Computed values

We ran PBEsol+SOC on cubic lead polonide in F4̄3m and found that its E_form is 0.07 eV/atom.
We ran rev-vdW-DF2 on orthorhombic Co₂S in Cmcm (under 6 GPa) and found that its computed band gap is 0.00 eV.
We ran PBEsol on monoclinic BeZnHg₃Te₅ in Pm (under biaxial strain of -3% in the (001) plane) and found that its average volume per atom is 29.5 A^3/atom.
We ran PET-OMat-S (machine-learned potential) on cubic SmAgO₃ in Pm3̄m and found that its K0 is 152 GPa.
When Nb3Ru in Cmcm (+3% biaxial strain in the (001) plane) is calculated with LDA, the electronic DOS in a window of about ±0.2 eV centered on the Fermi energy is 0.609 states/eV per atom.
We ran PBEsol on Ga5P2As2Sb in C2 (remark: doubtful) and found that its static dielectric constant κ is 15.8.
We ran HSE06 on trigonal ordered Mg₀.₂₅Cd₀.₂₅Hg₀.₅Se in P3m1 (-3% equibiaxial strain in (0001), other strain components zero) and found that its computed min. direct gap is 0.622 eV.
We ran LDA on monoclinic MnSbS₂Br in C2/m (under biaxial strain of -1% in the (001) plane) and found that its maximum atom-resolved spin moment is 4.642 μB, its energy relative to the unstrained structure is 1.459 meV per atom and its avg. in-plane stress (+ = tension) is -1.108 GPa.